TbAu2Si2 (space group I4/mmm, #139) was studied in DFT-r2SCAN, where its stiffness coefficient c11 equals 193 GPa, its stiffness coefficient c12 equals 69.2 GPa, its stiffness coefficient c13 equals 110 GPa, its stiffness coefficient c33 equals 205 GPa, its stiffness coefficient c44 equals 67.0 GPa and its stiffness coefficient c66 equals 30.9 GPa.
Within DFT-r2SCAN, Zr2Ti2Zn (space group C2/c, #15) is found to have a stiffness coefficient c46 of 5.2 GPa.
ErPd2Ge (space group Pnma) was studied in DFT-r2SCAN, where its stiffness coefficient c11 equals 181 GPa, its stiffness coefficient c12 equals 107 GPa, its stiffness coefficient c13 equals 105 GPa, its stiffness coefficient c22 equals 225 GPa, its stiffness coefficient c23 equals 94.2 GPa and its stiffness coefficient c33 equals 176 GPa.
Within DFT-r2SCAN, NbFe2B4 (space group Immm, #71) is found to have a stiffness coefficient c11 of 549 GPa, a stiffness coefficient c12 of 134 GPa, a stiffness coefficient c13 of 92.5 GPa, a stiffness coefficient c22 of 427 GPa, a stiffness coefficient c23 of 129 GPa and a stiffness coefficient c33 of 503 GPa.